the gas-phase reaction SiF(CH3)3 → Si(CH2)(CH3)2 + HF was studied in PBE0-D3(BJ), where its magnitude of the transition state's imaginary frequency equals 365 cm-1, its C-H distance in the transition state (breaking bond) equals 1.695 Å, its Si-F distance in the transition state (breaking bond) equals 2.303 Å and its F-H distance in the transition state (forming bond) equals 1.037 Å. Within harmonic transition-state theory on optB88-vdW//rev-vdW-DF2, MoOCl(ads) → MoO(ads) + Cl(ads) on the Mo(321) surface (remark: the same calculation in rev-vdW-DF2 missed its lab check on barriers) is found to have a log10 of the forward rate constant in s⁻¹ (200 °C) of 11.1, a log10 of the forward rate constant in s⁻¹ (300 °C) of 11.4, a log10 of the forward rate constant in s⁻¹ (400 °C) of 11.5 and a log10 of the backward rate constant in s⁻¹ (300 °C, per site at unit coverages) of 7.7. The reaction C5H9O2* + H2 → tBuCOOH + H* at a full inhibitor layer of pivalic acid (bound by tBuCOOH + NH2* → C5H9O2* + NH3; 3.4 per nm²) on amorphous Si3N4 with 4.3 NH2 and 4.3 NH per nm² (1.16 nm² cell, gas at 10 Pa) was studied in transition-state theory on ωB97M-V//r2SCAN+rVV10 (remark: r2SCAN+rVV10 missed its lab check on layers' densities and losses; a higher saddle may lie on the way; its edge-sharing tetrahedra may be unusually reactive; one patch of a glass that a learned potential made; the loss may only thin the layer; the slab has a lower form), where its log10 of the net rate per site in s⁻¹, ignoring competing reactions (150 °C) equals -22.6, its log10 of the net rate per site in s⁻¹, ignoring competing reactions (250 °C) equals -18.0, its log10 of the net rate per site in s⁻¹, ignoring competing reactions (350 °C) equals -14.8 and its log10 of the net rate per site in s⁻¹, ignoring competing reactions (450 °C) equals -12.5. The etch step *Hf + *NH2 + HI(g) → *Hf-I + NH3(g) (HI turning NH2 into NH3) on aminated monoclinic HfO$_{2}$(001) with bridging NH$_{2}$ at 3.8 per nm² and bridging OH at 3.8 per nm² (1.06 nm² cell) was studied in r2SCAN+rVV10 (remark: the surface is metastable, as it has a lower form), where its zero-point correction to the reaction energy (from the separated reactants to the separated products) equals 0.06 eV.